DFT results

With optB88-vdW//r2SCAN+rVV10, we obtain for the reaction O-H* + Mo(NtBu)2(NMe2)2 → O-Mo(NtBu)(NHtBu)(NMe2)2* (Mo(NtBu)2(NMe2)2 = bis(tert-butylimido)bis(dimethylamido)molybdenum) on a-MoO3 surface (4.1 OH nm⁻²) representing the native oxide of molybdenum (supercell area of 1.46 nm²) (remark: r2SCAN+rVV10 missed its lab check on barriers; a lower path may exist; one patch of a glass that a learned potential made) an ETS relative to the separated reactants of -1.36 eV.
With rev-vdW-DF2 on r2SCAN+rVV10 geometries, we obtain for the reaction Nb-O + H2O → Nb-OH + H-O of one molecule with one Nb-O bond in glassy Nb2O5 (one typical bond, r = 2 Å, θ(Nb–O–Nb) = 163°, nearest neighbors of attacked Nb: 6 O, of leaving O: 2 Nb) (remark: barely checked against measurements; a learned potential made the glass; other bonds change too; probably about 0.2 eV too low, to judge by coupled cluster on molecules; the search is unsure in glasses with a metal; the attacked bond doesn't fully break) a transition-state energy relative to the gas-phase molecule and pristine glass of 0.57 eV.
Calculations on the reaction MoCp2H2 → C10H11Mo* + H* (by C-H scission; MoCp2H2 = bis(cyclopentadienyl)dihydridomolybdenum) at a full inhibitor layer of butanethiol (bound by BuSH → C4H9S* + ½ H2; 5.9 per nm²), less one molecule per cell, on bare Mo(110) (1.54 nm² cell) with optB88-vdW//r2SCAN+rVV10 (remark: not checked against measurements; the inhibitors move aside, over an unknown barrier; the top may be a constrained point on the way into the layer) yield an ETS relative to the separated reactants of 0.50 eV and a shift of the transition-state energy by the inhibitor, inhibited less uninhibited surface, each at its best site of 3.05 eV.
Calculations on the reaction O-H* + Ru(tmm)(CO)3 → O-Ru(CO)3(tmm·H)* (Ru(tmm)(CO)3 = tricarbonyl(trimethylenemethane)ruthenium) at a full inhibitor layer of 1,3-dimethylimidazol-2-ylidene (bound by IMe + H* → C5H9N2*; 0.7 per nm²) on amorphous SiO2 with 4.1 OH/nm² (supercell area of 1.45 nm²) with HSE06-D3(BJ)//r2SCAN+rVV10 (remark: not checked against measurements; one patch of a glass that a learned potential made; the slab has a lower form) yield an ETS relative to the separated reactants of 0.62 eV, an activation barrier relative to the adsorbed state of 1.35 eV, a shift of the transition-state energy by the inhibitor, inhibited less uninhibited surface, each at its best site of 0.50 eV and an E(adsorbed products) − E(separated reactants) of -0.50 eV.